Calculated properties

Fm-3m Pd(110) on Fd-3m La2Zr2O7(110) was studied in r2SCAN+rVV10, where its minimum distance across the interface d_min equals 2.02 Å and its interface dipole potential step ΔV equals 1.36 eV. Within HSE06+SOC, the interface of AlAs with In0.0625Ga0.9375As, (001) orientation, at the in-plane lattice constant of GaAs is found to have an electron barrier from the first layer into the second layer of -0.168 eV, a hole barrier from the first layer into the second layer of -0.612 eV, a calculated energy gap of the first layer of 1.97 eV and a calculated energy gap of the second layer of 1.19 eV. Within r2SCAN+rVV10, a film of CuAl2(110) on Ru(0001) is found to have a work of interfacial separation of 4.52 J/m^2, a minimum distance across the interface d_min of 2.55 Å and a Φ(film) − Φ(substrate) of -0.674 eV. Within r2SCAN+rVV10, Co(0001) on CaMoO4(001) (scheelite structure) (remark: this method failed a lab check: a work of adhesion's change between two substrates) is found to have a work of separation (WoS) of 0.950 J/m^2, a W_ad (capped at 2γ_metal) of 0.955 J/m^2 and a Young contact angle θ_Y of 129 °. orthorhombic Ga4Sc3 (space group Immm) was studied in r2SCAN+rVV10, where its interfacial adhesion work W_adh with Cu(111) at the r²SCAN+rVV10 level equals 2.49 J/m^2, its Cu(111) interface energy σ_int from r2SCAN+rVV10 equals 0.71 J/m^2 and its r2SCAN+rVV10 wetting ratio with Cu(111) equals 0.67. a film of ZrSiSe(001) on TiN(100) was studied in r2SCAN+rVV10, where its work of interfacial separation equals 0.857 J/m^2, its minimum distance across the interface d_min equals 2.90 Å and its Φ(film) − Φ(substrate) equals 2.22 eV. Within r2SCAN+rVV10, Bi(0001) on SrSnO3(001) (orthorhombic perovskite structure) (remark: this method failed a lab check: a work of adhesion's change between two substrates) is found to have a work of separation (WoS) of 0.520 J/m^2, a W_ad (capped at 2γ_metal) of 0.517 J/m^2 and a Young contact angle θ_Y of 48.6 °. Si0.9Ca0.1O1.9 deposited on GaN was studied in r2SCAN meta-GGA (remark: a learned potential made the glass), where its gate insulator density ρ_ins equals 2.31 g/cc and its ion-clamped dielectric constant of the insulator equals 2.21. Within r2SCAN+rVV10, a film of InP(100) on SrTiO3(100) is found to have a work of interfacial separation of 0.788 J/m^2, a minimum distance across the interface d_min of 2.25 Å and an interface dipole potential step ΔV of 0.863 eV. Cu with Os in solid solution (400 K) was studied in r2SCAN meta-GGA, where its free energy of grain boundary segregation equals -0.171 eV, its minimum segregation energy equals -0.255 eV and its misfit volume ΔV equals 3.76 Å³. Ag(111) on top of baddeleyite-type ZrO2(111) was studied in r2SCAN+rVV10 (remark: this method failed a lab check: a work of adhesion's change between two substrates), where its work of separation (WoS) equals 0.680 J/m^2, its W_ad (capped at 2γ_metal) equals 0.679 J/m^2 and its Young contact angle θ_Y equals 117 °. In experiments on Ag on ZrO2, the work of adhesion is 0.43 J/m² (liquid metal). Within r2SCAN+rVV10, a film of HfMo2(110) on Cu6Sn5(001) is found to have a work of interfacial separation of 3.55 J/m^2, a minimum distance across the interface d_min of 2.58 Å and a Φ(film) − Φ(substrate) of -0.345 eV.